DFT results

- InCl2⁻ + NH3 channel of dissociative attachment to InCl2(NH3) in the gas phase: B2GP-PLYP-D3(BJ)//ωB97X-D3(BJ) (remark: not checked against measurements) thermodynamic threshold (T = 0 K) -2.47 eV
- Ni(tmeda)Cl2 adsorbed on Ni/Si-terminated NiSi(111), tmeda: tetramethylethylenediamine: optB88-vdW//rev-vdW-DF2 (remark: the same calculation in rev-vdW-DF2 missed its lab check on binding energies) adsorption Gibbs free energy ΔG_ads(T, p) at T = 200 °C and p = 10 Pa, harmonic approximation -1.04 eV, adsorption Gibbs free energy ΔG_ads(T, p) at T = 300 °C and p = 10 Pa, harmonic approximation -0.78 eV, adsorption Gibbs free energy ΔG_ads(T, p) at T = 400 °C and p = 10 Pa, harmonic approximation -0.52 eV
- free-standing HfO2 slab (parent phase: non-polar orthorhombic Pbcn, orientation: (100), cation layers: 6), hkl in the 4.9 × 5.7 × 5.2 Å cell setting, O → 2 F substitution at a coverage of 1 per 30 Å² on each surface: r2SCAN+rVV10 (remark: not checked against measurements) percent change in the distance between cation planes 1 and 2 with respect to the bulk (counting inward from each surface and averaging the two) 0.2 %, percent change in the distance between cation planes 2 and 3 with respect to the bulk (counting inward from each surface and averaging the two) 0.1 %, percent change in the distance between cation planes 3 and 4 with respect to the bulk (counting inward from each surface and averaging the two) -0.1 %
- hydroxylated α-Al2O3(0001) surface (15.3 bridging OH nm⁻²), reaction (O)2AlMe* + H2O → (O)2Al(OH)* + CH4 (co-reactant's ligand exchange; following O-H* + AlMe3 → O-AlMe2* + CH4 and then O-H* + O-AlMe2* → (O)2AlMe* + CH4; the grafted Al is bonded to one Al, two O and one OH of the surface), surface supercell of 1.37 nm²: HSE06-D3(BJ)//r2SCAN+rVV10 (remark: r2SCAN+rVV10 missed its lab check on barriers; a higher saddle may lie on the way) activation barrier from the adsorbed state 1.20 eV, apparent activation energy (TS relative to the separated reactants) 0.55 eV, E_a,rev (from adsorbed products) 1.60 eV
- gas-phase reaction CH3CH(CH3)NCHCH3 → CH3CHNCHCH3 + CH3: optB88-vdW//PBE0-D3(BJ) (remark: not checked against measurements) enthalpy change for the reaction at 298 K 294.7 kJ/mol
- H-passivated Si(110) with a single H bonded to every outermost Si atom, SiCl4 adsorbed, supercell area of 1.25 nm²: optB88-vdW//r2SCAN+rVV10 (remark: not checked against measurements) ΔE_ads for the molecularly adsorbed state (negative = stable) -0.42 eV
- clean strained-Ge (001) surface (2×1, −1.5% in-plane strain), reaction PH3(g) → PH2* + H* (dissociative adsorption) at the two atoms of one dimer (bare Ge and bare Ge), surface supercell of 2.48 nm²: transition-state theory on RPBE//r2SCAN+rVV10 (remark: r2SCAN+rVV10 missed its lab check on barriers) log10 of the gas-surface reaction rate in s⁻¹ per free site at a reactant gas pressure of 1 Torr and 300 °C -2.5, log10 of the gas-surface reaction rate in s⁻¹ per free site at a reactant gas pressure of 1 Torr and 400 °C -1.8, log10 of the gas-surface reaction rate in s⁻¹ per free site at a reactant gas pressure of 1 Torr and 500 °C -1.3, log10 k_ads→TS (k in s⁻¹) at 300 °C 5.1, log10 k_ads→TS (k in s⁻¹) at 400 °C 6.2, log10 k_ads→TS (k in s⁻¹) at 500 °C 7.0
- AlN(10-10), with one NH2 on each top Al and one H on each top N, Hf atom (in Cl3Hf; bonded to 3 Cl, and to 2 N of the surface) of the adsorbed product of the step N-H* + HfCl4 → N-HfCl3* + HCl, coverage 1.08 per nm²: r2SCAN ΔSCF on r2SCAN+rVV10 geometries (remark: its lab check passed, but had no case like this; its calibration, in a metal, may not carry over; the product may have lower forms; less sure for a transition metal in a compound) Hf 4f7/2 core-level binding energy (CLBE, from the surface's pre-adsorption vacuum level, aligned to one measured peak) 20.57 eV
- the reaction BHOC(CF3)(CHC(CF3)(O))* → hfac* + BH* on Rh(111), hfac: hexafluoroacetylacetonate: harmonic transition-state theory on optB88-vdW//rev-vdW-DF2 (remark: the same calculation in rev-vdW-DF2 missed its lab check on barriers) log10 of the forward rate constant in s⁻¹ at 200 °C -0.4, log10 of the forward rate constant in s⁻¹ at 300 °C 2.0, log10 of the forward rate constant in s⁻¹ at 400 °C 3.7, log10 k_b (s⁻¹ per site, unit coverages) at 300 °C 7.0
- Si on Hf's site in a stack of monoclinic HfO2(010) between W(110) electrodes with 5.6 more O per nm², 2.0 Å from the electrode's outer plane at interface 1, at a site bonded to 6 O, 9.4×10¹³ per cm²: r2SCAN (remark: one site in one model; includes another atom's leaving its site; includes a wider rearrangement of the stack; not checked against measurements) formation energy at the electrode Fermi level, referenced to Si and hcp Hf 3.22 eV
- α-cristobalite SiO2(101) with 4.9 single silanols per nm², etch step (*O)SiF3 + PF3(g) → *OPF2 + SiF4(g) (PF3 breaking the last Si-O back bond; once the site has reacted with 2 HF), 1.63 nm² cell: r2SCAN+rVV10 (remark: not checked against measurements) energy of reaction for infinitely separated reactants and products 0.06 eV
- the gas-phase dissociation HfClBr3⁻ → HfClBr2 + Br⁻: ωB97M-V//ωB97X-D3(BJ) (remark: not checked against measurements) dissociation energy at 0 K 2.54 eV
- regular Si-Si bond near the SiO2/Si0.5Ge0.5(001) interface with Si0.5Ge0.5 strained to Si, 1.6 Å into the Si0.5Ge0.5 from interface 1, total charge 0, reaction: Si-Si + H2 → Si-H + H-Si: r2SCAN (remark: one path at one site in one model; not checked against measurements) apparent reaction barrier measured from the isolated neutral site and gaseous H2 2.36 eV, energy of the final state with respect to the neutral site plus free H2 0.79 eV
- a single Ru adatom at a B step (with a triangular microfacet), with W in every third site of its edge, of Ru(0001): transition-state theory on r2SCAN+rVV10 with PBEsol's prefactor (remark: this method missed its lab check on barriers; the program warned about an electronic state; the slab's magnetism may be an artefact; the added element's arrangement is assumed) ledge-diffusion hop rate per path along the step bottom at 25 °C 16 s⁻¹, ledge-diffusion hop rate per path along the step bottom at 100 °C 2700 s⁻¹, ledge-diffusion hop rate per path along the step bottom at 250 °C 910000 s⁻¹, ledge-diffusion hop rate per path along the step bottom at 400 °C 2.3e+07 s⁻¹
- layered h-AlN (constrained flat) with 12.5 cat.% Be and charge-compensating nitrogen vacancies (4.17% of N sites), relaxed lattice parameters and positions (zero stress), one Al42Be6N46 SQS, no configurational averaging: PBEsol (remark: not checked against measurements) lattice parameter a 3.284 Å, c lattice parameter 4.115 Å
- gas-phase reaction SnCl3(OiPr) → SnHCl3 + Me2CO: ωB97M(2)//PBE0-D3(BJ) (remark: not checked against measurements) ΔH(298 K) of reaction 74.7 kJ/mol
- the gas-phase dissociative ionization e⁻ + Ag(allyl) → Ag + allyl⁺ + 2 e⁻: ωB97M-V//ωB97X-D3(BJ) (remark: not checked against measurements) thermodynamic threshold (T = 0 K) 9.26 eV
- InGaZnO4 (space group P2/m), N on O's site next to Si on Ga's site, with its cations ordered, in its lowest form at each charge: DD-r2SCAN (remark: not checked against measurements) lowest eigenvalue of the elastic dipole tensor in charge state 0 (positive for lattice expansion) -7.0 eV, median of the three elastic dipole tensor eigenvalues for the defect with charge 0 (positive when the crystal tends to expand) -4.0 eV, maximum eigenvalue of the elastic dipole tensor P_ij for q = 0 (positive = expansive) -0.2 eV
- N2H4/Ir(111) (methylcyclopentadienyl precoverage 1.9 nm⁻²), A = 1.61 nm²: rev-vdW-DF2 (remark: this method missed its lab check on clean surfaces; the clean surface's cell may differ in width) adsorption energy difference from the bare surface (positive if weaker) 0.48 eV
- non-crystalline Ga2O3, O atom (bonded to 4 Ga; 2.96 Å from the defect) at an O vacancy holding one H (charge +1; as H on metal; the missing O was bonded to 3 Ga; nearest metals Ga at 1.9 Å, Ga at 2.2 Å, Ga at 2.3 Å, Ga at 3.3 Å and Ga at 3.7 Å): HSE06 on r2SCAN geometries (remark: such values missed their lab check; a learned potential made the glass) ¹⁷O C_Q 2.46 MHz
- CoSi (cobalt silicide) (space group P2_13, no. 198), C at a vacancy trap on the Si sublattice, relative to the defect-free crystal, C adjacent to 7 Co, CH4 as C source and H2 as by-product, pure Si as reservoir for the removed Si: r2SCAN+rVV10 on rescaled r2SCAN geometries (remark: not checked against measurements) solution energy without ZPE correction 5.33 eV, energy of solution corrected for zero-point vibrations using r2SCAN frequencies 4.73 eV
- Al (space group Fm-3m, no. 225), freestanding NW (wire axis ∥ [110], D = 1.47 nm), 30 atoms per unit cell, T = 300 K, transport along the wire axis: RPBE on rescaled r2SCAN geometries (remark: not checked against measurements) ballistic conductance 22.7 G₀, Sharvin conductance per unit cross section G_Sh/A 1.01 ×10¹⁵ S/m², ballistic G/A as a fraction of the bulk value 0.697, bulk-normalized conductivity (CRTA, same τ as bulk) 0.552
- oxygen interstitial (O_i) in amorphous In-Zn oxide with In:Zn = 2:1, site mean, E_F set to the CBM, μ = ½E(O2): r2SCAN (remark: a learned potential made the glass; not checked against measurements, and a related check on crystals missed) energy of formation for charge state 0 0.61 eV, energy of formation for charge state -2 -0.27 eV
- O2 molecule at an interstitial site in amorphous InGaZnO with an In:Ga:Zn ratio of 1:3:2, at a site beside a void where it rests at charge 0 as a triplet O2 molecule, with O bonded to In at 2.39 Å, and O bonded to Zn at 2.41 Å, Fermi level at the conduction band minimum, against O2 gas: HISS (remark: a learned potential made the glass; not checked against measurements, and a related check on crystals missed; without dispersion; one site in one model) energy of formation for charge state 0 1.73 eV, energy of formation for charge state -1 -0.05 eV, energy of formation for charge state -2 -1.21 eV